## NH<sub>2</sub>/NH-terminated β-Si<sub>3</sub>N<sub>4</sub>(0001) with 6.0 NH<sub>2</sub> nm⁻² and 6.0 NH nm⁻², C atom (in C6H18N3Zr; bonded to 2 H, N and C; one of 2 alike) of the adsorbed product of the step N-Zr(NEtMe)3* + NH3 → N-Zr(NH2)(NEtMe)2* + HNEtMe (earlier: Zr(NEtMe)4 binds at N-H and loses NEtMe as HNEtMe), adsorbed at a surface density of 0.67 × 10¹⁴ per cm²
r2SCAN ΔSCF on r2SCAN+rVV10 geometries results
remark: not checked against measurements; the product may have lower forms
C 1s core-level shift (CLS) vs. gas-phase TEMAZ C bonded to 2 H, N and C: -1.53 eV
initial-state part of the C 1s shift (relative to C bonded to 2 H, N and C in gaseous Zr(NEtMe)4): -0.68 eV
final-state (screening) part of the C 1s shift (relative to C bonded to 2 H, N and C in gaseous Zr(NEtMe)4): -0.85 eV

## Si<sub>2</sub>N<sub>2</sub>O, nitrogen recoil atom, sinoite lattice with c < b < a, 3-fold Si-coordinated site, cell size 200 atoms, temperature 0 K, [-0.17 1 -0.64] knock-on, 54° off the vector to a bonded neighbour, Si atom 1.0 Å ahead with a lateral offset of 1.4 Å, one simulation with 17.2 eV transferred to the struck atom
r²SCAN results
remark: not checked against measurements
E<sub>stored</sub> (relaxed defect configuration): 7.34 eV

## wurtzite AlN [P63mc], Ge on Al's site next to Zr on Al's site, charge -1, spin 1/2, about Cs symmetry, nucleus: N with 3 Al at 1.88 to 1.90 Å and 1 Ge at 1.98 Å, 4.09 Å from the atom with the most spin, mean of 2 alike
HSE results
¹⁴N isotropic hyperfine coupling constant: 10.1 MHz
¹⁴N anisotropic hyperfine constant b (A∥ = a + 2b): 1.10 MHz
¹⁴N NQCC: 1.44 MHz
η<sub>Q</sub>: 0.16
Voronoi atomic spin population ρ: 0.021 electrons
PAW-sphere s spin population of the atom: 0.003 electrons

## overall deposition reaction WCl<sub>5</sub>(g) + 5 Zn(C<sub>2</sub>H<sub>5</sub>)<sub>2</sub>(g) → W(s) + 5 Zn(C<sub>2</sub>H<sub>5</sub>)Cl(g) + 5 C<sub>2</sub>H<sub>4</sub>(g) + 5/2 H<sub>2</sub>(g)
RPBE//rev-vdW-DF2 results
remark: this method missed its lab check, putting depositions too far uphill
electronic energy of reaction: -0.47 eV
Gibbs reaction energy at 200 °C, all gases at 1 bar each: -5.38 eV
Gibbs reaction energy at 300 °C, all gases at 1 bar each: -6.25 eV
Gibbs reaction energy at 400 °C, all gases at 1 bar each: -7.11 eV